{"formula": "MoSi2-type Ti2Pd", "sg": "I4/mmm", "case": "neutral V_{Pd}", "xc": "r²SCAN with the RPA's correction", "energy of a vacancy of Pd with the RPA's correction [eV]": 2.33}
{"formula": "CsCl-type MgPd", "sg": "Pm-3m", "case": "neutral V_{Pd}", "xc": "r²SCAN with the RPA's correction", "energy of a vacancy of Pd with the RPA's correction [eV]": 1.66}
{"formula": "L21 Pd2ZrIn", "case": "neutral V_{Pd}", "xc": "r²SCAN with the RPA's correction", "energy of a vacancy of Pd with the RPA's correction [eV]": 1.78}
{"formula": "SrPd5", "sg": "P6/mmm", "case": "neutral V_{Pd}", "xc": "r²SCAN with the RPA's correction", "energy of a vacancy of Pd with the RPA's correction [eV]": 1.02}